formula, theory, result
an adatom of Br on free-standing monolayer 2H-WS2, r2SCAN+rVV10, charge state with the lowest formation energy at midgap EF 0.00 e
O on Se's site in free-standing monolayer WSe2 (2H) under 2% biaxial compression, dielectric-dependent range-separated hybrid r2SCAN, charge state with the lowest formation energy at midgap EF 0.00 e; sole stable charge state 0.00 e
adsorbed oxygen atom on freestanding single-layer MoS₂ (2H phase) under a biaxial tensile strain of 2%, r2SCAN+rVV10, charge state with the lowest formation energy at midgap EF 0.00 e